Nb3WS8 (Pm); r2SCAN+rVV10; sliding energy barrier 0.21 meV/Å^2; interlayer sliding barrier (at the harder gap if there are two) 0.21 meV/Å^2
Sr9C28O6 (P312); r2SCAN+rVV10; sliding energy barrier 0.85 meV/Å^2; interlayer sliding barrier (at the harder gap if there are two) 0.85 meV/Å^2
Ca3Au4(BF4)2F24 (P3); r2SCAN+rVV10; sliding energy barrier 1.70 meV/Å^2; interlayer sliding barrier (at the harder gap if there are two) 1.70 meV/Å^2
SnBi (P63/mmc); r2SCAN+rVV10; sliding energy barrier 4.68 meV/Å^2; interlayer sliding barrier (at the harder gap if there are two) 4.68 meV/Å^2
Ta2Se (P4/nmm); r2SCAN+rVV10; sliding energy barrier 7.87 meV/Å^2; interlayer sliding barrier (at the harder gap if there are two) 7.87 meV/Å^2
Co3Mn4O14 (R3); r2SCAN+U+rVV10; sliding energy barrier 1.93 meV/Å^2; interlayer sliding barrier (at the harder gap if there are two) 1.93 meV/Å^2
Ta2NiS6 (Cmc21); r2SCAN+rVV10; sliding energy barrier 3.54 meV/Å^2; interlayer sliding barrier (at the harder gap if there are two) 3.54 meV/Å^2
Mn(SCN)2 (manganous thiocyanate) (C2/m); r2SCAN+rVV10; sliding energy barrier 3.45 meV/Å^2; interlayer sliding barrier (at the harder gap if there are two) 3.45 meV/Å^2
GeSbSe2Br (R-3m); r2SCAN+rVV10; sliding energy barrier 1.30 meV/Å^2; interlayer sliding barrier (at the harder gap if there are two) 2.16 meV/Å^2
Na2Sn(SH)6 (R-3); r2SCAN+rVV10; sliding energy barrier 9.64 meV/Å^2; interlayer sliding barrier (at the harder gap if there are two) 9.64 meV/Å^2
BN (P-62c); r2SCAN+D4; sliding energy barrier 0.02 meV/Å^2; interlayer sliding barrier (at the harder gap if there are two) 0.02 meV/Å^2
2H-tungsten(IV) sulfide; vdW-DF3-opt2; sliding energy barrier 2.97 meV/Å^2
SiS2 (silicon(IV) sulfide) (P-31c); r2SCAN+D4; sliding energy barrier 0.11 meV/Å^2; interlayer sliding barrier (at the harder gap if there are two) 0.11 meV/Å^2
Cs2Au (R-3m); r2SCAN+rVV10; sliding energy barrier 0.32 meV/Å^2; interlayer sliding barrier (at the harder gap if there are two) 0.32 meV/Å^2
MgSbTe2I (R-3m); r2SCAN+rVV10; sliding energy barrier 1.04 meV/Å^2; interlayer sliding barrier (at the harder gap if there are two) 2.06 meV/Å^2
Bi2Te3 (dibismuth tritelluride) (P-3m1); r2SCAN+D4; sliding energy barrier 2.27 meV/Å^2; interlayer sliding barrier (at the harder gap if there are two) 2.27 meV/Å^2
Nb3SiSe6 (Pnma); r2SCAN+rVV10; sliding energy barrier 1.94 meV/Å^2; interlayer sliding barrier (at the harder gap if there are two) 1.94 meV/Å^2
2H-molybdenum(IV) telluride (P63/mmc); r2SCAN+D4; sliding energy barrier 3.28 meV/Å^2; interlayer sliding barrier (at the harder gap if there are two) 3.28 meV/Å^2
TiCl2 (titanium(II) chloride) (P63/mmc); r2SCAN+D4; sliding energy barrier 0.79 meV/Å^2; interlayer sliding barrier (at the harder gap if there are two) 0.79 meV/Å^2
Nb2PdSe6 (C2/m); r2SCAN+rVV10; sliding energy barrier 5.07 meV/Å^2; interlayer sliding barrier (at the harder gap if there are two) 5.07 meV/Å^2
Nb14C6NTe7Se7 (P321); r2SCAN+rVV10; sliding energy barrier 0.09 meV/Å^2; interlayer sliding barrier (at the harder gap if there are two) 0.31 meV/Å^2
BSe (boron monoselenide) (R-3m); r2SCAN+D4; sliding energy barrier 1.52 meV/Å^2; interlayer sliding barrier (at the harder gap if there are two) 1.52 meV/Å^2
InAsTe3 (P21/m); r2SCAN+rVV10; sliding energy barrier 2.24 meV/Å^2; interlayer sliding barrier (at the harder gap if there are two) 2.24 meV/Å^2
LaBr2 (lanthanum(II) bromide) (P-3m1); r2SCAN+rVV10; sliding energy barrier 1.21 meV/Å^2; interlayer sliding barrier (at the harder gap if there are two) 1.23 meV/Å^2